| Crystal | Space group | System | Theory | Remark | Hole mass (harmonic mean over directions) [m_e] |
|---|---|---|---|---|---|
| SnGeS3Se | P1, #1 | biaxially strained by +1.5% in the (001) plane | DFT (r2SCAN) | doubtful | 0.664 |
| InAl5P6 | P3m1, #156 | - | DFT (r2SCAN) | - | 0.413 |
| WMoTe4 | P-6m2 | - | SCAN | - | 0.506 |
| GaAlN2 | P3m1 | - | DFT-PBEsol | - | 0.666 |
| ZnCdS2O8 | Amm2, #38 | - | PBEsol+D3(BJ) | doubtful | 2.774 |
| CaZnO2 | I41/amd, #141 | - | optB88-vdW | - | 1.208 |
| SrSnS2 | P21/c, #14 | - | DFT-PBE | - | 0.221 |
| Ba2TiSnO6 | P4/mmm, #123 | +1.2% axial strain in the [001] direction | DFT-PBE | doubtful | 1.168 |